Simulation summary

We ran r2SCAN on AlPtMgLa (Cmc2₁, no. 36) and found that its average net Bader charge per La atom is 1.32 e, its average net Bader charge per Mg atom is 1.42 e, its average net Bader charge per Pt atom is -3.21 e and its average net Bader charge per Al atom is 0.47 e.
When Fe₄ScB (P6/mmm, no. 191) is calculated with r2SCAN, the average net Bader charge per Sc atom is 1.59 e, the average net Bader charge per Fe atom is -0.19 e and the average net Bader charge per B atom is -0.82 e.
We ran r2SCAN on Rb (Im-3m) and found that its average net Bader charge per Rb atom is 0.00 e.
When Ir₁₅Fe₄Mn (P4/mmm, no. 123) is calculated with r2SCAN, the average net Bader charge per Mn atom is 1.03 e, the average net Bader charge per Fe atom is 0.92 e and the average net Bader charge per Ir atom is -0.31 e.
When AuPd₂Ca₂ (C2/c, no. 15) is calculated with r2SCAN, the average net Bader charge per Ca atom is 1.38 e, the average net Bader charge per Pd atom is -0.88 e and the average net Bader charge per Au atom is -1.00 e.
When GaPO4·H2O (C2/c) is calculated with r2SCAN, the average net Bader charge per Ga atom is 2.10 e, the average net Bader charge per H atom is 0.67 e, the average net Bader charge per P atom is 3.90 e and the average net Bader charge per O atom is -1.47 e.
We ran r²SCAN+rVV10 on PdY₅Sb₂ (Pnma, no. 62) and found that its average net Bader charge per Y atom is 1.39 e, its average net Bader charge per Pd atom is -2.77 e and its average net Bader charge per Sb atom is -2.09 e.
We ran r2SCAN on BiSnRh (F-43m, no. 216) and found that its average net Bader charge per Rh atom is -0.77 e, its average net Bader charge per Sn atom is 0.46 e and its average net Bader charge per Bi atom is 0.31 e.
We ran r²SCAN+rVV10 on PaHg₂Tl₃Se₆ (C2/m, no. 12) and found that its average net Bader charge per Tl atom is 0.57 e, its average net Bader charge per Hg atom is 0.44 e, its average net Bader charge per Pa atom is 2.15 e and its average net Bader charge per Se atom is -0.79 e.
When AlZrSc₄ (Cmmm, no. 65) is calculated with r2SCAN, the average net Bader charge per Sc atom is 0.67 e, the average net Bader charge per Zr atom is -0.80 e and the average net Bader charge per Al atom is -1.88 e.
We ran r2SCAN on RhKCs₂H₆ (Fm-3m, no. 225) and found that its average net Bader charge per Cs atom is 0.77 e, its average net Bader charge per K atom is 0.82 e, its average net Bader charge per Rh atom is 0.22 e and its average net Bader charge per H atom is -0.43 e.
We ran r²SCAN+rVV10 on C₂H₈NCl (P2₁/m, no. 11) and found that its average net Bader charge per C atom is 0.13 e, its average net Bader charge per H atom is 0.21 e, its average net Bader charge per N atom is -1.15 e and its average net Bader charge per Cl atom is -0.77 e.
We ran r2SCAN on LaAg2Ga2 (P4/nmm) and found that its average net Bader charge per La atom is 1.57 e, its average net Bader charge per Ag atom is -0.69 e and its average net Bader charge per Ga atom is -0.10 e.
When Al₄IrSc₅ (P4/mmm, no. 123) is calculated with r2SCAN, the average net Bader charge per Sc atom is 1.37 e, the average net Bader charge per Ir atom is -2.12 e and the average net Bader charge per Al atom is -1.18 e.
When MgCuLiS₂ (Pccm, no. 49) is calculated with r2SCAN, the average net Bader charge per Li atom is 0.90 e, the average net Bader charge per Cu atom is 0.25 e, the average net Bader charge per Mg atom is 1.68 e and the average net Bader charge per S atom is -1.41 e.
When RuMnCr (Imma, no. 74) is calculated with r2SCAN, the average net Bader charge per Cr atom is 0.44 e, the average net Bader charge per Mn atom is 0.11 e and the average net Bader charge per Ru atom is -0.55 e.